formula; space group; case; theory; remark; work function [eV]
VO₂; -; (100)-oriented slab, thickness of about 11 Å, with substitution of the outermost O by S; PW91; -; 5.87
TaSi2; -; (001) film, about 8 Å thick, with Ge for the outermost Si; PBE+SOC; -; 4.09
alpha-Sr₂VO₄(001); No. 139; 18.9-Å-thick slab; r2SCAN; -; 1.96
Ti; -; (0001) film, about 9 Å thick, with Ag for the outermost Ti; PBE; -; 3.88
Ni₂Cu₃; -; (001)-oriented slab, film thickness ~12 Å, {110}-oriented with respect to the parent cubic axes; vdW-DF-C09; -; 4.76
AgCd(110); No. 221; 9.4-Å-thick slab; PBEsol; -; 4.45
GeBiInTe₄; -; Pb_Bi center in a sheet, biaxial ε∥ = +1%, doping level 1 in 4; LDA; doubtful; 5.32
Mn₂CoNi(110); No. 123; 4.0-Å-thick slab; PBE; -; 4.38
LiAg; P63/mmc; (10-10) surface, 5.1 Å film; PBEsol; -; 3.45
LiFeP(100); No. 129; 7.3-Å-thick slab; PBEsol; doubtful; 4.30
GaSe; -; v_Ga× center in a sheet, supercell size: 36 atoms; HSE06; doubtful; 6.08
Pd₂SiGe(001); No. 4; 10.7-Å-thick slab; r2SCAN; -; 4.56